DFT results

Task: estimate the PBE result for a TiTaRu2(100) slab (Pmma) (4.4 Å film).
Answer: computed band gap 0.00 eV

Task: estimate the HSE06@PBE result for In3Ga2AlN6 (P3m1).
Answer: computed widest gap near the Fermi level 1.513 eV and computed gap between filled and empty levels 1.513 eV

Q: What does PET-MAD-S 1.6 (machine-learned potential) give for ordered InSb0.75As0.25 (I-42m)?
A: The volume is 26.3 Å³/atom.

Task: estimate the PBEsol result for F substituting for O (next to 2 Ti) in Ba2TiNbO6 (Cmmm) (1 in 18).
Answer: density of states within about 0.4 eV of the Fermi level 0.246 states/eV per atom

Task: estimate the PBEsol result for AgCrS2 (R3m).
Answer: energy of formation -0.47 eV/atom

Task: estimate the PBE result for a neutral Ru vacancy (V_Ru) in L12 NbRu3 (Pm-3m) (32-atom cell).
Answer: mean outward shift of the defect site's first shell of neighbours -0.015 Å and largest shift of a host atom 0.040 Å

Task: estimate the MACE-MPA-0 (machine-learned potential) result for the (010) surface of Ni2SiGe (Pmc21) (17.3 Å film).
Answer: surface energy 1.86 J/m2

Q: What does PET-OMat-S (machine-learned potential) give for a neutral C vacancy (V_C) in Ti3CN2 (P-3m1) (24-atom cell, from the pure elements)?
A: The defect formation energy is 1.05 eV.

Task: estimate the LDA result for the (11-20) surface of Ga3P2As (P3m1) (7.8 Å film) (remark: doubtful: it includes the strain energy of another functional's geometry).
Answer: surface energy 0.93 J/m2

Task: estimate the r2SCAN result for TaNbO5 (Pmc21).
Answer: volume 17.2 Å³/atom

Task: estimate the PBEsol result for a GeBi2Se2Te2(10-11) slab (R-3m) (3.6 Å film).
Answer: mean distance to the nearest neighbour 2.764 Å, distance between the film's outermost nuclei 2.327 Å and shortest distance between two atoms 2.625 Å

Q: What does RPBE give for a Ta6CN5(010) slab (Amm2) (13.7 Å film)?
A: The work function is 4.27 eV.